According to r2SCAN, Pd2Pt5Zn intermetallic (I4/mmm) has a formation energy of -0.2 eV per atom.

According to r2SCAN, ThCoSi3 (I4mm) has a nearest neighbours (Co–Si) of 2.27 Å and a nearest neighbours (Th–Si) of 3.04 Å.

At the r2SCAN level, SrRuSi3 (strontium ruthenium silicide) (I4mm) (remark: metallic, and in good metals electrons carry most of the heat) shows an electronic thermal conductivity by Wiedemann Franz at 300 K of 23 W/(m K), a bulk over shear modulus of 2.67, a longitudinal sound speed of 5.60 km/s, a transverse sound speed of 2.80 km/s, a mean sound speed of 3.14 km/s, a Debye temperature of 356 K and a minimum lattice thermal conductivity of 0.90 W/(m K).

At the r2SCAN+rVV10 level, Ba4HfAs4 (barium hafnium arsenide) (P4_2/nmc) shows a quadrupole coupling size (Hf) of 279 MHz, a highest NQR line (Hf) of 59.7 MHz, a field gradient Vzz (As) of -5.51 ×10²¹ V/m², a field gradient's asymmetry (As) of 0.83, a quadrupole coupling size (As) of 41.4 MHz and a highest NQR line (As) of 23.0 MHz.

At the r2SCAN level, La6Mg23Te (lanthanum magnesium telluride) (Fm-3m) shows a states at Fermi level with spin-orbit coupling of 0.59 per eV per atom.

At the r2SCAN+U level, ZnAl2VO6 (zinc aluminum vanadium oxide) (C2/c) shows a mean spins with what they induce (V) of 1 μB.

According to r2SCAN shifted to the HSE06 gap, TlSeO3 (P2_1/c) has a refractive index at long wavelengths of 2.09, an electronic permittivity of 4.36, a refractive index at 589 nm of 2.19, a birefringence at long wavelengths of 0.130, a birefringence at 589 nm of 0.126 and a Abbe number of 13.

According to r2SCAN, LiSr2InGe2 (lithium strontium indium germanide) (Pnma) has a nearest neighbours (Li–Ge) of 2.80 Å, a nearest neighbours (In–Ge) of 2.89 Å and a nearest neighbours (Sr–Ge) of 3.20 Å.

According to r2SCAN+SOC, Mn4CuZnC2 (manganese copper zinc carbide) (P-6m2) has an orbital moments (spins along c, Cu) of 0.013 μB and an orbital moments (spins along a, Cu) of 0.013 μB.

According to r2SCAN+rVV10, LiMnP2S6 (C2/c) has a Curie Weiss temperature of -13 K.

At the r2SCAN level, TbCoGa intermetallic (Pnma) shows a resistivity times mean free path along worst axis of 64.7 ×10⁻¹⁶ Ω m².

According to r2SCAN, Sc11Ru4 intermetallic (Fm-3m) has an absorption of a small sphere in water (400 to 700 nm) of 11 μm²/μm³ and an absorption of a small sphere in water (700 to 1350 nm) of 5.9 μm²/μm³.

At the r2SCAN level, HfTi5Fe6 (Cmmm) shows a bulk modulus of 200 GPa.

At the r2SCAN level, NaBaY(BO3)2 (R-3) shows a mean Bader charge (Na) of 0.89 e, a mean Bader charge (Ba) of 1.62 e, a mean Bader charge (Y) of 2.28 e, a mean Bader charge (B) of 2.40 e and a mean Bader charge (O) of -1.60 e.

At the r2SCAN level, Ti4AgC3 (titanium silver carbide) (P6_3/mmc) shows a permittivity at 633 nm (ε1) of 1.2 and a permittivity at 633 nm (ε2) of 17.

According to r2SCAN, RbHfTiN3 (rubidium hafnium titanium nitride) (Cmcm) has an electron density of states mass of 0.80 m_e, an effective density of conduction states at 300 K of 1.8e+19 per cm³, a distance to the next conduction band of 0.98 eV, a hole mass of 0.70 m_e, a hole density of states mass of 2.0 m_e and an effective density of valence states at 300 K of 7e+19 per cm³.

At the r2SCAN level, TiPd3In intermetallic (C2/m) shows a plasma frequency of 3.04 eV, a rms Fermi velocity of 3.93 ×10⁵ m/s, a resistivity times mean free path of 22.3 ×10⁻¹⁶ Ω m², a lowest plasma frequency of 2.46 eV, a highest plasma frequency of 3.36 eV and a resistivity times mean free path along best axis of 17.3 ×10⁻¹⁶ Ω m².

According to r2SCAN, NdV2O6(IO3) (Pbcm) has an electron density of states mass of 12 m_e, an effective density of conduction states at 300 K of 1.1e+21 per cm³, a distance to the next conduction band of 0.00 eV, a hole mass of 5.5 m_e, a hole density of states mass of 5.9 m_e and an effective density of valence states at 300 K of 3.6e+20 per cm³.

At the r2SCAN level, NiPt2 intermetallic (Pnma) shows a states at Fermi level with spin-orbit coupling of 0.69 per eV per atom and a cohesive energy with spin-orbit coupling of 5.04 eV/atom.

According to r2SCAN, ScTi4Zn5 (P4/mmm) has a mean Bader charge (Sc) of 1.42 e, a mean Bader charge (Ti) of 1.10 e and a mean Bader charge (Zn) of -1.16 e.

At the r2SCAN+rVV10 level, Rb2NaCdCl5 (Cmc21) shows a formation energy of -2.0 eV per atom.

At the r2SCAN+rVV10 level, C16H14N4O2S (P-1) shows an electron mass (at 18° from c) of 3.4 m_e, an electron mass (at 21° from the normal to the bc plane) of 17 m_e and an electron mass (at 24° from [1−10]) of 24 m_e.

According to HSE06, Na5CeSe4 (sodium cerium selenide) (Immm) has a computed band gap of 2.9 eV.

According to HSE06, CaMn2F10 (calcium manganese fluoride) (C2) has a computed least direct gap of 4.05 eV.